{"compound": "orthorhombic La2IrPt", "space_group": "No. 38", "method": "DFT-r2SCAN", "shortest Ir–Pt bond length [Å]": 2.97, "shortest La–Ir bond length [Å]": 2.98}
{"compound": "monoclinic Rb2K3AtO6", "space_group": "No. 12", "method": "DFT-r2SCAN", "shortest At–O bond length [Å]": 2.01, "shortest K–O bond length [Å]": 2.64, "shortest Rb–O bond length [Å]": 2.80}
{"compound": "monoclinic C12H12CoN4O4", "space_group": "No. 15", "method": "r²SCAN+rVV10", "shortest N–H bond length [Å]": 1.01, "shortest C–H bond length [Å]": 1.08, "shortest C–O bond length [Å]": 1.24, "shortest C–N bond length [Å]": 1.35, "shortest Co–O bond length [Å]": 2.08}
{"compound": "trigonal NaPbAlF6", "space_group": "No. 163", "method": "DFT-r2SCAN", "shortest Al–F bond length [Å]": 1.82, "shortest Na–F bond length [Å]": 2.25, "shortest Pb–F bond length [Å]": 2.48}
{"compound": "trigonal FrCaBiCl6", "space_group": "No. 149", "method": "r²SCAN+rVV10", "shortest Bi–Cl bond length [Å]": 2.72, "shortest Ca–Cl bond length [Å]": 2.73, "shortest Fr–Cl bond length [Å]": 3.51}
{"compound": "tetragonal Ce2MgGe2", "space_group": "No. 127", "method": "DFT-r2SCAN", "Ge–Ge nearest-neighbor distance [Å]": 2.54, "shortest Mg–Ge bond length [Å]": 2.99, "shortest Ce–Ge bond length [Å]": 3.08}
{"compound": "trigonal NiRhBi2", "space_group": "No. 164", "method": "DFT-r2SCAN", "shortest Ni–Rh bond length [Å]": 2.71, "shortest Ni–Bi bond length [Å]": 2.73}
{"compound": "simple cubic arsenic", "method": "DFT-r2SCAN", "As–As nearest-neighbor distance [Å]": 2.71}
{"compound": "BaPdAg2In4", "space_group": "R-3m", "method": "DFT-r2SCAN", "shortest Ag–In bond length [Å]": 2.82, "shortest Pd–In bond length [Å]": 2.88, "shortest Ba–In bond length [Å]": 3.56}
{"compound": "monoclinic La2Ta3Si4", "space_group": "No. 14", "method": "DFT-r2SCAN", "Si–Si nearest-neighbor distance [Å]": 2.56, "shortest Ta–Si bond length [Å]": 2.59, "shortest La–Si bond length [Å]": 2.92}
{"compound": "orthorhombic Ca3Mg4Rh4", "space_group": "No. 71", "method": "DFT-r2SCAN", "Rh–Rh nearest-neighbor distance [Å]": 2.54, "shortest Mg–Rh bond length [Å]": 2.64, "shortest Ca–Rh bond length [Å]": 3.02}
{"compound": "tetragonal BaMgIr", "space_group": "No. 129", "method": "DFT-r2SCAN", "shortest Mg–Ir bond length [Å]": 2.72, "shortest Ba–Ir bond length [Å]": 3.23}
{"compound": "tetragonal Ca4Pd3Sb8", "space_group": "No. 115", "method": "r²SCAN+rVV10", "shortest Pd–Sb bond length [Å]": 2.57, "Sb–Sb nearest-neighbor distance [Å]": 3.13, "shortest Ca–Pd bond length [Å]": 3.22, "shortest Ca–Sb bond length [Å]": 3.28}
{"compound": "tetragonal Sr2Cu4AuSb3", "space_group": "No. 115", "method": "DFT-r2SCAN", "shortest Cu–Sb bond length [Å]": 2.56, "shortest Cu–Au bond length [Å]": 2.62, "shortest Sr–Sb bond length [Å]": 3.42}
{"compound": "Y4ZnSe3", "space_group": "I4/mmm", "method": "DFT-r2SCAN", "shortest Y–Zn bond length [Å]": 2.86, "shortest Y–Se bond length [Å]": 2.89}
{"compound": "triclinic GaPuO4(OH)2", "space_group": "No. 2", "method": "DFT-r2SCAN", "shortest O–H bond length [Å]": 0.97, "shortest Pu–O bond length [Å]": 1.87, "shortest Ga–O bond length [Å]": 1.89}
{"compound": "Mn2IrN", "space_group": "P-6m2", "method": "DFT-r2SCAN", "shortest Mn–N bond length [Å]": 2.05, "shortest Mn–Ir bond length [Å]": 2.65}
{"compound": "BaNiAl", "space_group": "P213", "method": "DFT-r2SCAN", "shortest Ni–Al bond length [Å]": 2.41, "shortest Ba–Ni bond length [Å]": 2.89}
{"compound": "CaSc3Ni8", "space_group": "R3m", "method": "DFT-r2SCAN", "Ni–Ni nearest-neighbor distance [Å]": 2.41, "shortest Sc–Ni bond length [Å]": 2.80, "shortest Ca–Ni bond length [Å]": 2.86}
{"compound": "C12H12Cl6Cu2Zr", "space_group": "P21/m", "method": "r²SCAN+rVV10", "shortest C–H bond length [Å]": 1.08, "shortest Cu–C bond length [Å]": 2.12, "shortest Cu–Cl bond length [Å]": 2.29, "shortest Zr–Cl bond length [Å]": 2.44}
{"compound": "orthorhombic Na5MoO4N", "space_group": "No. 63", "method": "DFT-r2SCAN", "shortest Mo–N bond length [Å]": 1.74, "shortest Mo–O bond length [Å]": 1.95, "shortest Na–O bond length [Å]": 2.22}
{"compound": "monoclinic MoP2O7", "space_group": "No. 15", "method": "r²SCAN+U", "shortest P–O bond length [Å]": 1.50, "shortest Mo–O bond length [Å]": 1.98}
{"compound": "triclinic Sr2RhRuO8", "space_group": "No. 1", "method": "DFT-r2SCAN", "shortest Ru–O bond length [Å]": 1.76, "shortest Rh–O bond length [Å]": 1.87, "shortest Sr–O bond length [Å]": 2.44}
{"compound": "trigonal Cs3SrV2F9", "space_group": "No. 164", "method": "r²SCAN+U", "shortest V–F bond length [Å]": 2.09, "shortest Sr–F bond length [Å]": 2.39, "shortest Cs–F bond length [Å]": 3.09}